the NiAl(110) surface reaction AlH(N(CH3)3) → Al(N(CH3)3) + H (Al/Ni termination, all species adsorbed) was studied in harmonic transition-state theory on r2SCAN+rVV10//rev-vdW-DF2 (remark: the same calculation in rev-vdW-DF2 missed its lab check on barriers), where its log10 of the forward rate constant in s⁻¹ (200 °C) equals 12.0, its log10 of the forward rate constant in s⁻¹ (300 °C) equals 12.2, its log10 of the forward rate constant in s⁻¹ (400 °C) equals 12.4 and its log10 of the backward rate constant in s⁻¹ (300 °C, per site at unit coverages) equals 10.8.
the gas-phase dissociation SiMe2(OEt)⁻ → SiMe(OEt) + CH3⁻ was studied in ωB97M-V//ωB97X-D3(BJ) (remark: not checked against measurements), where its dissociation energy at 0 K equals 3.07 eV.
Within r2SCAN, TiN (Fm-3m) (in compression along [111], other stresses relaxed) is found to have a distance between the Ti-N neighbours that the load stretches most (at 0% compressive strain) of 2.116 Å, a distance between the Ti-N neighbours that the load stretches most (at 0.8% compressive strain) of 2.113 Å, a distance between the Ti-N neighbours that the load stretches most (at 2% compressive strain) of 2.109 Å, a distance between the Ti-N neighbours that the load stretches most (at 4% compressive strain) of 2.103 Å, a distance between the Ti-N neighbours that the load stretches most (at 6% compressive strain) of 2.098 Å and a distance between the Ti-N neighbours that the load stretches most (at 8% compressive strain) of 2.094 Å.
dissociative ionization of gaseous Rh(CO)(NH3) to Rh(NH3)⁺ + CO + 2e⁻ by electron impact was studied in B2GP-PLYP-D3(BJ)//ωB97X-D3(BJ) (remark: not checked against measurements), where its thermochemical threshold energy at 0 K equals 8.95 eV.
The reaction Si-O + HF → Si-F + H-O of one molecule with one Si-O bond in Si36O75H6 model of amorphous SiO2 with a 1:6 OH-to-Si ratio (with the unreacted molecule near a typical 1.62 Å bond between the Si to be attacked (4 O neighbors) and the leaving O (2 Si neighbors, bond angle 131°)) was studied in r2SCAN+rVV10 (remark: the glass is a bond-switching model), where its distance from the attacked Si to the leaving O equals 1.62 Å, its distance from the attacked Si to the molecule's F equals 2.75 Å, its distance from the molecule's F to the transferred H equals 0.98 Å and its distance from the leaving O to the transferred H equals 3.28 Å.
Within HSE06-D3(BJ)//r2SCAN+rVV10, the reaction Mg(C5H5)2(g) + H* → MgC5H5* + C5H6(g) (exchange with a surface group; the molecule's C atom bonds to the surface group's H atom, and the rest of the molecule stays on the surface) at a surface Al atom on AlN(0001) with adsorbed H (H-covered to 0.75 monolayer, 1.00 nm² periodic surface cell) (remark: not checked against measurements) is found to have an activation barrier (from an intermediate) of 2.15 eV and a transition-state energy (relative to the separated reactants) of -0.65 eV.
The reaction O-H* + Ru(EtCp)2 → O-Ru(EtCp)* + EtCpH (Ru(EtCp)2 = bis(ethylcyclopentadienyl)ruthenium) at a full inhibitor layer of butyl(dimethylamino)dimethylsilane (bound by SiMe2(nBu)(NMe2) + H* → SiC6H15* + C2H7N; 2.1 per nm²) on amorphous SiO2 with 4.1 OH per nm² (1.45 nm² cell, gas at 10 Pa) was studied in transition-state theory on r2SCAN+rVV10 (remark: not checked against measurements; an unconfirmed saddle; one patch of a glass that a learned potential made; the slab has a lower form; with estimated vibrations), where its Arrhenius activation energy of the reaction from the adsorbed state (250 °C) equals 2.57 eV, its log10 of the prefactor of the reaction from the adsorbed state in s⁻¹ (250 °C) equals 11.1, its log10 of the rate constant of the reaction from the adsorbed state in s⁻¹ (250 °C) equals -13.7, its log10 of the reverse rate constant in s⁻¹ (250 °C) equals 8.7 and its log10 of the reaction probability per collision (250 °C) equals -26.0.
A Co interstitial defect in WN (Pm-3m) was studied in RPBE on r2SCAN geometries (remark: not checked against measurements), where its solution energy (against bulk Co) equals 1.25 eV.